Computed values

* α-W(100) with a Nb3Ge(100) overlayer: r2SCAN+rVV10 work of separation per unit area 5.99 J m⁻², minimum interfacial distance 2.63 Å, work function of Nb3Ge minus that of W -0.709 eV
* SiTe2(01-11) with a TaN(10-11) [P-62m] overlayer: r2SCAN+rVV10 work of separation per unit area 1.74 J m⁻², minimum interfacial distance 1.74 Å, work function of TaN minus that of SiTe2 -0.794 eV